Calculated properties

## ZrTi3V2Si6 in Pm, neutral N interstitial, 24-atom cell
DFT (r2SCAN) results
density of states within about 0.4 eV of the Fermi level: 0.584 states/eV per atom

## InAu₃ in Pm-3m, neutral Au interstitial (Auᵢ), 32-atom cell
DFT (r2SCAN) results
density of states within about 0.4 eV of the Fermi level: 0.285 states/eV per atom